Hf-Rh-In compound Hf4RhIn in P4/mmm, ε_biax = +2.4% in the (001) plane; PBEsol (remark: doubtful); energy relative to the unstrained structure: 7.322 meV atom⁻¹
ordered In0.25Ga0.75Te0.5Se0.5 in R3m, ε_biax = +1% in the (0001) plane; r²SCAN+D3(BJ); energy relative to the unstrained structure: 1.656 meV atom⁻¹; average in-plane stress (tensile positive): 0.910 GPa
La2O2Se in I4/mmm, +0.5% biaxial strain in the (001) plane; MS1; energy relative to the unstrained structure: 0.471 meV atom⁻¹; average in-plane stress (tensile positive): 0.889 GPa
arsenic triselenide (As2Se3) in R-3m, ε_biax = +2.4% in the (0001) plane; r²SCAN+D3(BJ); energy relative to the unstrained structure: 9.974 meV atom⁻¹; average in-plane stress (tensile positive): 2.840 GPa
Hf2S3Se in Pm, -2.25% biaxial strain in the (100) plane; LDA; energy relative to the unstrained structure: 13.22 meV atom⁻¹; average in-plane stress (tensile positive): -4.178 GPa
strontium telluride (SrTe) in P63/mmc, ε_[11-20] = -1.2%, uniaxial; PBEsol; energy relative to the unstrained structure: 0.721 meV atom⁻¹; applied uniaxial stress (σ > 0 for tension): -0.514 GPa
Ta3In in P4/mmm, -1.2% biaxial strain in the (100) plane; PET-MAD-S 1.6 (machine-learned potential); energy relative to the unstrained structure: 2.913 meV atom⁻¹; average in-plane stress (tensile positive): -2.164 GPa
Ge2Se5Sn4Te in P3m1, ε_biax = -1% in the (11-20) plane; PBEsol; energy relative to the unstrained structure: 1.501 meV atom⁻¹; average in-plane stress (tensile positive): -0.983 GPa